Calculated properties

Compound, Symmetry, expt., Theory, Remark, Formation energy from the elements [eV/atom]
ordered Ba₀.₅Ca₀.₅HfO₃, "P4/mmm, No. 123", -, DFT-PBE, -, -3.32
Ru₆PdNiSi₄, "Pm, No. 6", -, DFT (r2SCAN), doubtful: it includes the strain energy of another functional's geometry, -0.40
KFe₂As₂, "I4/mmm, No. 139", -, MACE-MPA-0 (machine-learned potential), -, -0.29
Na₂GaBC₂, "P6̄m2, No. 187", -, PET-MAD-S 1.6 (machine-learned potential), -, 0.32
Na₂HCl, "R3̄m, No. 166", -, SevenNet-l3i5 (machine-learned potential), -, -0.96
ordered Ge₁.₅Si₀.₅C, "P3m1, No. 156", -, TPSS, doubtful: it includes the strain energy of another functional's geometry, 0.34
ordered Si₀.₁₂₅Ge₀.₈₇₅, "P3m1, No. 156", -, PET-MAD-S 1.6 (machine-learned potential), -, 0.01
TmTbFe₁₇, "R3m, No. 160", -, DFT-PBE, -, -0.01
ordered Hg₀.₅Zn₀.₅Te, "P4̄m2, No. 115", -, PET-MAD-S 1.6 (machine-learned potential), -, -0.40
calomel (HgCl), -, "formation enthalpy -132.6 kJ/mol (tetragonal, 298 K)", PET-MAD-S 1.6 (machine-learned potential), doubtful: it includes the strain energy of another functional's geometry, -0.71
In₂Ga₃AlSb₆, "P3m1, No. 156", -, PBE+D3(BJ), doubtful: it includes the strain energy of another functional's geometry, -0.07
MgMnF₄, "Cmmm, No. 65", -, DFT-PBEsol, -, -2.91
Ga₃As₂Sb, "P3m1, No. 156", -, DFT-PBEsol, -, -0.22
Ba2TiNbO6, P4/mmm, -, DFT-PBE, -, -2.97
AgCuPdSn, F-43m, -, DFT (LDA), doubtful: it includes the strain energy of another functional's geometry, -0.14
ordered MoS₁.₂₅Se₀.₇₅, "Cm, No. 8", -, PET-OMAD-S (machine-learned potential), doubtful: it includes the strain energy of another functional's geometry, -0.87
hexagonal GeSb₂Te₄, "R3̄m, No. 166", "formation enthalpy -79.14 kJ/mol, or -0.1172 eV/atom (layered tetradymite-like, 298 K, silver-saturated, extrapolated from 455-505 K, EMF of galvanic cells)", PET-MAD-S 1.6 (machine-learned potential), doubtful: it includes the strain energy of another functional's geometry, -0.11
cubic perovskite SrTaO3, Pm-3m, -, DFT (r2SCAN), -, -3.15
ordered Cd₀.₅Zn₀.₅Se₀.₅Te₀.₅, "R3m, No. 160", -, DFT (LDA), doubtful: it includes the strain energy of another functional's geometry, -0.46
Ti2Nb2Si3Ge, Pmm2, -, DFT-PBEsol, -, -0.48
HfZr₂N₃, "P2/m, No. 10", -, PET-MAD-S 1.6 (machine-learned potential), -, -1.96
rock-salt GeC, -, -, vdW-DF-cx, doubtful: it includes the strain energy of another functional's geometry, 1.11
BGaAlP3, Imm2, -, DFT-PBEsol, -, -0.26
ordered MnPS₁.₅Se₁.₅, "R3, No. 146", -, rev-vdW-DF2, -, -0.34